formula	space group	system	theory	remark	result	measured
Sc3Ga	Pm-3m	-	HSE12s	-	density of states within about 0.2 eV of the Fermi level 1.324 states/eV per atom; mean Fermi velocity 2.853 10⁵ m/s	-
Ti2Ag	I4/mmm	(101)-oriented surface, film thickness 14.1 Å	hybrid DFT (HSE06)	-	calculated band gap 0.00 eV	-
Pd5Cu2Sb	I4/mmm	-	DFT (PBEsol)	-	density of states within about 0.2 eV of the Fermi level 0.433 states/eV per atom; shear modulus (Hill average) 53.86 GPa; Young's modulus (Hill average) 147.1 GPa; elastic constant C11 253.3 GPa; elastic constant C12 132.3 GPa; elastic constant C13 166.6 GPa	-
Ga3Al2As5	I-4m2	(100)-oriented surface, film thickness 8.0 Å	DFT (r2SCAN)	-	mean distance to the nearest neighbour 2.433 Å; distance between the film's outermost nuclei 6.541 Å; shortest distance between two atoms 2.418 Å	-
BaAgI3	C2/m	V(Ba)^{×} defect, 30-atom supercell, elemental reference states	MACE-MPA-0 (machine-learned potential)	-	formation energy 5.89 eV	-
Mg7BeC16	Cm	near configuration	DFT (r2SCAN)	-	calculated widest gap near the Fermi level 2.866 eV; calculated gap between filled and empty levels 2.866 eV	-
BaSrNCl	R3m	V(Ba)^{×} defect, calculated in a cell of 28 atoms	TASK	-	calculated widest gap near the Fermi level 2.460 eV; calculated gap between filled and empty levels 0.458 eV	-
potassium hexabromoosmate (K2OsBr6)	C2/m	(001)-oriented surface, film thickness 11.9 Å	DFT (PBEsol)	-	magnetic moment 0.22 μB/atom	-
CaMgSb2	Pmmn	(100)-oriented surface, film thickness 4.4 Å	DFT (r2SCAN)	-	mean distance to the nearest neighbour 2.892 Å; distance between the film's outermost nuclei 3.467 Å; shortest distance between two atoms 2.759 Å	-
V6WGe	Pm-3	neutral Ge-on-V antisite, 32-atom cell, from the pure elements	r2SCAN+SOC	-	formation energy 0.58 eV	-
Sc2IrCo	Fm-3m	(110)-oriented surface, film thickness 8.9 Å	DFT (r2SCAN)	-	mean distance to the nearest neighbour 2.697 Å; distance between the film's outermost nuclei 6.830 Å; shortest distance between two atoms 2.642 Å	-
In5GaP4Sb2	C222	In(P)^{×} defect, 24-atom supercell, elemental reference states	hybrid DFT (HSE06)	doubtful: it includes the strain energy of another functional's geometry	formation energy 2.44 eV	-
LiSb3O4Cl2	Amm2	(110) surface, 3.7 Å film	DFT (r2SCAN)	-	electron affinity 2.46 eV	-
Ag2HgSiS3Te	Cm	-	PET-MAD-S 1.6 (machine-learned potential)	-	lowest optical phonon at the zone centre (negative if imaginary) 19.35 cm⁻¹	-
HC2N3	Cmc2_1	(110)-oriented surface, film thickness 11.6 Å	DFT-LDA	-	electron affinity 3.85 eV	-
InAl6P4As3	R3m	-	hybrid DFT (HSE06)	-	calculated widest gap near the Fermi level 1.877 eV; calculated gap between filled and empty levels 1.877 eV	-
In3Ga4PAs6	R3m	V(As)^{×} defect (site 6 of 6), calculated in a cell of 42 atoms	DFT (r2SCAN)	-	mean outward shift of the defect site's first shell of neighbours -0.258 Å; largest shift of a host atom 0.447 Å	-
SrNiH6	R-3m	(11-20)-oriented surface, film thickness 4.7 Å	PBEsol+DMFT	-	largest lasting moment of a d shell in the paramagnet 0.034 μB; largest instantaneous moment of a d shell 0.988 μB	-
Ti2AlC	R3m	-	DFT-LDA	-	density of states within about 0.4 eV of the Fermi level 0.450 states/eV per atom	-
SnGe3O8	C2	-	DFT (PBEsol)	-	calculated widest gap near the Fermi level 2.785 eV; calculated gap between filled and empty levels 2.785 eV	-
WPt5Cu4	P4/mmm	(110)-oriented surface, film thickness 3.9 Å	DFT (r2SCAN)	-	density of states within about 0.2 eV of the Fermi level 0.912 states/eV per atom	-
RuNi3Cu2	P3m1	-	DFT (r2SCAN)	-	density of states within about 0.2 eV of the Fermi level 0.956 states/eV per atom; spin polarisation near the Fermi level -39.05 %; largest spin moment on one atom 0.825 μB	-
cadmium bromide (CdBr2)	P6_3mc	free-standing 2D crystal, 4-layer	GW (G₀W₀@r2SCAN)	-	calculated smallest direct gap 5.120 eV	bulk CdBr2 (R-3m): band gap = 4.5 eV
SrIr2In2	Fmmm	-	DFT (r2SCAN)	-	reflectance at 589 nm 56.08 %; refractive index at 589 nm 2.882; extinction coefficient at 589 nm 3.344; refractive index at 193 nm 1.605; extinction coefficient at 193 nm 1.470	-
Ni2ZrGe2	P4/nmm	(100)-oriented surface, film thickness 3.8 Å	r2SCAN+rVV10	-	density of states within about 0.2 eV of the Fermi level 0.849 states/eV per atom	-
YCuF6	R-3	Zn(Cu) defect, substitution level 1/4	r2SCAN+rVV10	-	net spin moment of the cell 7 μB; largest spin moment on one atom 1.268 μB	-
A15 chromium	-	(001)-oriented surface, film thickness 6.2 Å	ADP (force field)	-	surface energy 2.11 J/m2	Cr (Im-3m): mean surface energy = 2.3 J/m² (at the melting point)
In2Al5Sb7	Imm2	V(Sb)^{×} defect (site 1 of 4), 28-atom supercell, elemental reference states	DFT-LDA	doubtful: it includes the strain energy of another functional's geometry	formation energy 2.83 eV	-
Mg2CdZn2S5	I-4m2	(100)-oriented surface, film thickness 5.9 Å	HSEsol	-	ionization potential 6.62 eV	-
YAgS2	C2	(100)-oriented surface, film thickness 6.6 Å	TASK	-	electron affinity 2.62 eV	-
NbMo3S3Se5	Cm	-	r2SCAN+rVV10	-	lattice constant a 26.13 Å; lattice constant b 3.302 Å; lattice constant c 5.713 Å	-
Fe2Pd8Al	C2/m	(001)-oriented surface, film thickness 5.8 Å	DFT (PBEsol)	-	magnetic moment 0.77 μB/atom	-